Computed values

According to PBEsol, Ga4PdSc [P2_1/m] has an average DOS within approximately ±0.4 eV of the Fermi level of 0.304 states/eV per atom. At the PBEsol level, neutral antisite bismuth on the copper sublattice in BaBiCu [P-6m2] (24-atom simulation cell) shows an average DOS within approximately ±0.4 eV of the Fermi level of 0.337 states/eV per atom. At the HSE06 level, a sodium substitutional on platinum in Al3Pt2 [P-3m1] (1 in every 18 substituted) shows an average DOS within approximately ±0.4 eV of the Fermi level of 0.162 states/eV per atom. At the r²SCAN+rVV10 level, NbWSe3Te [P3m1] shows an average DOS within approximately ±0.4 eV of the Fermi level of 0.472 states/eV per atom. According to v2-sregTM, an indium substitutional on silver in AgPd2Se4 [I4_1/amd] (1 in every 4 substituted) has an average DOS within approximately ±0.4 eV of the Fermi level of 0.530 states/eV per atom. According to SCAN, Ba2TiNbO6 [P4/mmm] has an average DOS within approximately ±0.4 eV of the Fermi level of 0.208 states/eV per atom. According to r2SCAN, a gold substitutional on magnesium in AlMg2S8Ti3 [R-3m] (1 in every 4 substituted) has an average DOS within approximately ±0.4 eV of the Fermi level of 0.339 states/eV per atom, a spin polarization around the Fermi energy of 86.71 %, a net magnetic moment of the simulation cell (spin only) of 4.986 μB and a maximum local spin moment of 0.780 μB. At the r2SCAN level, an indium substitutional on zinc in Ca2Mg3Zn [R-3m] (1 in every 4 substituted) shows an average DOS within approximately ±0.4 eV of the Fermi level of 0.588 states/eV per atom. At the HISS level, a tellurium substitutional on arsenic in AsCdGePSn [P1] (1 in every 7 substituted) shows an average DOS within approximately ±0.4 eV of the Fermi level of 0.107 states/eV per atom. According to HSEsol, Al5Si [P31m] has an average DOS within approximately ±0.4 eV of the Fermi level of 0.377 states/eV per atom. According to PBEsol, the (11-20) face of SSc [P6_3/mmc] (d_slab = 9.0 Å) has an average DOS within approximately ±0.4 eV of the Fermi level of 0.625 states/eV per atom. At the r2SCAN level, neutral antisite zinc on the nickel sublattice (site 1 of 2) in MnNi6Zn [P-6m2] (24-atom simulation cell) shows an average DOS within approximately ±0.4 eV of the Fermi level of 0.708 states/eV per atom, a spin polarization around the Fermi energy of -45.37 %, a net magnetic moment of the simulation cell (spin only) of 19.92 μB and a maximum local spin moment of 3.634 μB. At the PBEsol level, a copper substitutional on magnesium in hexagonal B2Mg (with 4.17% copper) (remark: doubtful: the k-mesh, or the interpolation on it, may be too coarse) shows an average DOS within approximately ±0.4 eV of the Fermi level of 0.221 states/eV per atom. At the r2SCAN level, a neutral Ga-on-La antisite in La2GaSb4 [P-4m2] (28-atom cell) shows an average DOS within approximately ±0.4 eV of the Fermi level of 0.241 states/eV per atom. According to HSE06, In substituting for Mo in CaMoO3 [Pnma] (1 in 8) (remark: doubtful: the cells may differ in a second way, such as a distortion that only some of them made, so their differences needn't come from the stated change) has an average DOS within approximately ±0.4 eV of the Fermi level of 0.222 states/eV per atom. At the r2SCAN level, neutral antisite lanthanum on the platinum sublattice in LaP2Pt2Sr [P6_3/mmc] (48-atom simulation cell) shows an average DOS within approximately ±0.4 eV of the Fermi level of 0.322 states/eV per atom. At the r2SCAN level, a neutral Sc vacancy in ScHfPtPd [F-43m] (32-atom cell) shows an average DOS within approximately ±0.4 eV of the Fermi level of 0.647 states/eV per atom. According to HSE06, a neutral Mo-on-Ti antisite in Ti2Mo6CN3 [C2] (36-atom cell) has an average DOS within approximately ±0.4 eV of the Fermi level of 0.345 states/eV per atom. According to r²SCAN+D3(BJ)-ATM, a neutral vacancy on the tin sublattice in Ca2SnZn [P4/mmm] (32-atom simulation cell) has an average DOS within approximately ±0.4 eV of the Fermi level of 0.439 states/eV per atom. At the AM05 level, RhSn2 [I4/mcm] shows an average DOS within approximately ±0.4 eV of the Fermi level of 0.369 states/eV per atom. According to r2SCAN, a gallium substitutional on silicon in HfNi4Si2 [P4_2/mnm] (1 in every 8 substituted) has an average DOS within approximately ±0.4 eV of the Fermi level of 0.723 states/eV per atom. According to PBEsol, Ga substituting for Co in MnCo2Sn [Fm-3m] (6.25% Ga) has an average DOS within approximately ±0.4 eV of the Fermi level of 0.442 states/eV per atom, a spin polarization around the Fermi energy of 35.00 %, a net magnetic moment of the simulation cell (spin only) of 40.01 μB and a maximum local spin moment of 3.204 μB. At the HSE06 level, GeNi3Pd2Si3 [Amm2] shows an average DOS within approximately ±0.4 eV of the Fermi level of 0.258 states/eV per atom. According to PBEsol, an iron substitutional on ruthenium (site 2 of 2) in Ru2Si [Pnma] (1 in every 16 substituted) has an average DOS within approximately ±0.4 eV of the Fermi level of 0.815 states/eV per atom, a spin polarization around the Fermi energy of -4.53 %, a net magnetic moment of the simulation cell (spin only) of 1.324 μB and a maximum local spin moment of 1.364 μB.